Formula  Case  Functional  Remark  Result
amorphous SiO2 with a surface OH density of 4.1 nm⁻²  etch step (*O)3SiF + HF(g) + iPrOH(g) → (*O)2SiF2 + *OH + CH3(CH(CH3)(OH))(g) (HF breaking the Si-O back bond, with iPrOH as the proton's relay), at the silicon atom that originally has one 1.58 Å Si-F bond and 1.60, 1.61 and 1.63 Å Si-O bonds, losing the 1.61 Å bond, 1.45 nm² per cell  HSE06-D3(BJ)//r2SCAN+rVV10  r2SCAN+rVV10 missed its lab check on barriers; one patch of a glass that a learned potential made; one site of one small amorphous model; the reference surface relaxed to a lower form; the surface is metastable, as it has a lower form  activation energy Ea with respect to the adsorbed reactant state 0.95 eV; transition-state energy relative to the separated reactants -0.28 eV; energy barrier for the back reaction from the adsorbed product complex 1.74 eV
bare (0001) surface of β-Si3N4  etch step CH3Cl(g) → CH3 (on 1 N) + Cl (on 1 Si) (CH3Cl breaking its C-Cl bond), surface area of 1.50 nm² per cell  ωB97M-V//r2SCAN+rVV10  not checked against measurements; the surface is metastable, as it has a lower form  adsorption energy before reaction (negative if bound) -1.16 eV; ΔE_rxn (separated reactants → product) -2.71 eV